Computed values

Task: estimate the r2SCAN ΔSCF on r2SCAN+rVV10 geometries result for a surface Ti atom (bonded to 5 O, and to F of the adsorbate; 1.5 Å below the adsorbate-free surface's top heavy atom) beside reacted HF (split into F (on Ti) and H (on O)) on surface-hydroxylated anatase TiO2(001) (4.7 OH_t/nm²) (0.78 nm⁻² coverage) (remark: its lab check passed, but had no case like this; the real surface's full reconstruction is left out; its calibration, in a metal, may not carry over; other products may be lower; less sure for a transition metal in a compound).
Answer: Ti 2p3/2 binding energy (referenced to the vacuum level of the adsorbate-free surface, calibrated to one measured line) 463.48 eV